## MgMnAu2, (110) surface slab, t ≈ 9 Å, outermost Mg atoms replaced with Zn
DFT-PBEsol results
remark: doubtful
density of states within about 0.2 eV of the Fermi level: 0.484 states/eV per atom
spin polarisation near the Fermi level: -8.29 %

## ScAlO3 perovskite [Pnma], C substituting for O (site 1 of 2), 8.33% C
optB88-vdW results
net spin moment of the cell: 1.999 μB
largest spin moment on one atom: 0.722 μB

## MgSc4AgZn2 [R-3m, #166]
MACE-MPA-0 (machine-learned potential) results
volume: 20.2 Å³ per atom

## (110) MgLa2Al surface [Fm-3m, #225], 10.8-Å-thick slab
DFT-PBEsol results
density of states within about 0.2 eV of the Fermi level: 0.868 states/eV per atom

## MoCo3Ni4 [I4/mmm, #139]
EAM (force field) results
volume: 11.5 Å³ per atom

## Nb5AlSn2 [C2/c, #15], zirconium on the niobium site (Zr_{Nb}) (15-fold site), site fraction 1/20
DFT-PBEsol results
substitution energy: -0.44 eV

## Fe8Co7Ni [I4/mmm, #139], neutral nickel on the cobalt site (Ni_{Co}) (site 3 of 4), 32-atom supercell, referenced to the pure elements
DFT (r2SCAN) results
defect formation energy: 0.58 eV

## TaW2Mo5 [I4/mmm], V substituting for W, 1 in 8
r2SCAN+SOC results
remark: doubtful: it includes the strain energy of another functional's geometry
substitution energy: -0.29 eV

## (11-20) dhcp iron monohydride surface [P6_3/mmc, #194], 6.5-Å-thick slab
hybrid DFT (HSE06) results
density of states within about 0.2 eV of the Fermi level: 0.162 states/eV per atom
spin polarisation near the Fermi level: -34.47 %
largest spin moment on one atom: 2.865 μB

## Nb4MoS10 [R3m], neutral S vacancy (site 5 of 10), 45-atom cell, from the pure elements
r2SCAN+D3(BJ) results
defect formation energy: 2.61 eV

## (100) Ge5Si surface [P2_1/m, #11], H-capped slab of thickness 13.8 Å
optB88-vdW results
ionization potential: 4.24 eV

## Bi3Sb2Se2 [P-1]
DFT (r2SCAN) results
density of states within about 0.4 eV of the Fermi level: 0.299 states/eV per atom

## (001) vanadium tetraphosphide surface [C2/c, #15], 8.1-Å-thick slab
PET-MAD-S 1.6 (machine-learned potential) results
surface energy: 0.96 J/m²

## Re2SeTe3 [P-1, #2], nanosheet, N = 2 layers
r2SCAN+D3(BJ) results
cleavage energy: 0.43 J/m²

## La2Pt3Zn4In [P-4m2, #115], neutral zinc on the platinum site (Zn_{Pt}) (8-fold site), 30-site supercell
r2SCAN+D3(BJ)-ATM results
density of states within about 0.4 eV of the Fermi level: 0.521 states/eV per atom

## CdPSe2S, bromine on the selenium site (Br_{Se}) in a sheet, site fraction 1/12
r2SCAN+rVV10+SOC results
remark: doubtful: it includes the strain energy of another functional's geometry
substitution energy: 0.29 eV

## Ca4As7P [Cm]
optB88-vdW results
volume: 23.2 Å³ per atom

## (100) YAuO surface [P4/nmm, #129], 9.5-Å-thick slab
hybrid DFT (HSE06) results
calculated smallest direct gap: 0.395 eV

## Pd2Cu2Sn [C2/m], Pt substituting for Pd, 1 in 12
DFT (r2SCAN) results
substitution energy: 0.00 eV

## Ta2Te3 [C2/m, #12], nanosheet, N = 2 layers
r2SCAN+D3(BJ)-ATM results
density of states within about 0.2 eV of the Fermi level: 0.349 states/eV per atom

## TaTiCo6 [Pmm2, #25]
BEEF-vdW results
density of states within about 0.4 eV of the Fermi level: 1.087 states/eV per atom
spin polarisation near the Fermi level: -48.22 %
largest spin moment on one atom: 1.247 μB

## SrY3Zn4 [P4/mmm, #123]
r2SCAN+rVV10 results
density of states within about 0.4 eV of the Fermi level: 0.700 states/eV per atom

## Mg4IrPdGe2 [P-6m2, #187]
DFT (r2SCAN) results
lattice constant a: 4.325 Å
lattice constant c: 8.641 Å

## LiNi2Cu9 [P-3m1]
SevenNet-l3i5 (machine-learned potential) results
energy of formation: -0.03 eV per atom

## barium metatantalate [P-31m, #162], ruthenium on the tantalum site (Ru_{Ta}), 16.7% Ru-doped
r2SCANh results
calculated widest gap near the Fermi level: 2.815 eV
calculated gap between filled and empty levels: 2.815 eV
net spin moment of the cell: 3 μB
largest spin moment on one atom: 2.167 μB
experimental value: undoped BaTa2O6 (orthorhombic): band gap = 4.1 eV

## (010) Sc4NS surface [C2/m, #12], 5.0-Å-thick slab
hybrid DFT (HSE06) results
work function: 3.02 eV

## Ir2CoGe4, (110) surface slab, ca. 10 Å thick, in the ordered crystal's own setting
hybrid DFT (HSE06) results
calculated band gap: 0.00 eV

## (010) HfZr3N2 surface [Amm2, #38], 11.4-Å-thick slab
DFT (LDA) results
work function: 2.83 eV

## La2PTe [R-3m, #166]
OFR2 results
density of states within about 0.4 eV of the Fermi level: 0.433 states/eV per atom

## Cu3As2O8 [P-1, #2]
DFT (r2SCAN) results
remark: not the ground state
calculated widest gap near the Fermi level: 0.848 eV
calculated gap between filled and empty levels: 0.848 eV

## YCuBC [P4/nmm, #129]
OFR2 results
remark: doubtful: it includes the strain energy of another functional's geometry
energy of formation: -0.46 eV per atom

## (110) Ti4Rh5Al surface [P4/mmm, #123], 6.2-Å-thick slab
BEEF-vdW results
density of states within about 0.2 eV of the Fermi level: 0.955 states/eV per atom